Crystal, System, Method, Remark, Result
α-cristobalite SiO2(101) with 4.9 single silanols per nm², "etch step (*O)3TiF + HCl(g) → (*O)2TiClF···*OH (HCl adding across the Ti-O back bond; Ti in place of the reacting Si atom), 1.63 nm² cell", transition-state theory on HSE06-D3(BJ)//r2SCAN+rVV10, r2SCAN+rVV10 missed its lab check on barriers, log base 10 of the number of barrier crossings per second per open site from the gas at 25 °C and 1 Torr 0.3; log base 10 of the number of barrier crossings per second per open site from the gas at 250 °C and 1 Torr 1.3; log base 10 of the number of barrier crossings per second per open site from the gas at 600 °C and 1 Torr 1.9; base-10 logarithm of the first-order rate constant in s⁻¹ for reaction of the adsorbed reactant at 25 °C 2.5; base-10 logarithm of the first-order rate constant in s⁻¹ for reaction of the adsorbed reactant at 250 °C 6.7; base-10 logarithm of the first-order rate constant in s⁻¹ for reaction of the adsorbed reactant at 600 °C 8.9
(111)-oriented silicon in which every top surface atom carries one H atom, "etch step H2O2(g) → H2O (near the surface, with no covalent bond to it) + O (on a further Si and a further H), with the surface's Si-H parted (the first reaction of H2O2 near the Si-Si back bond of (*Si)Si(OH)3; once the site has reacted with 2 H2O), A_cell = 1.15 nm²", transition-state theory on rev-vdW-DF2//r2SCAN+rVV10, r2SCAN+rVV10 missed its lab check on barriers; another bond may react more easily, log base 10 of the number of barrier crossings per second per open site from the gas at 25 °C and 1 Torr 2.1; log base 10 of the number of barrier crossings per second per open site from the gas at 250 °C and 1 Torr 1.6; log base 10 of the number of barrier crossings per second per open site from the gas at 600 °C and 1 Torr 1.5; base-10 logarithm of the first-order rate constant in s⁻¹ for reaction of the adsorbed reactant at 25 °C 4.5; base-10 logarithm of the first-order rate constant in s⁻¹ for reaction of the adsorbed reactant at 250 °C 7.7; base-10 logarithm of the first-order rate constant in s⁻¹ for reaction of the adsorbed reactant at 600 °C 9.5
Si(001)-(2×1) with all other surface sites capped by H, "reaction Ge2H6(g) → GeH3* + GeH3* (dissociative adsorption) at neighbouring atoms of two dimers in one row (bare Ge and bare Ge), in-plane supercell area 2.36 nm²", transition-state theory on RPBE//r2SCAN+rVV10, r2SCAN+rVV10 missed its lab check on barriers, "decadic logarithm of the rate per available site in 1/s, from the gas phase over the barrier, at 1 Torr and 400 °C -5.1; decadic logarithm of the rate per available site in 1/s, from the gas phase over the barrier, at 1 Torr and 600 °C -3.5; decadic logarithm of the rate per available site in 1/s, from the gas phase over the barrier, at 1 Torr and 800 °C -2.6; decadic logarithm of the rate per available site in 1/s, from the gas phase over the barrier, at 1 Torr and 1000 °C -1.8"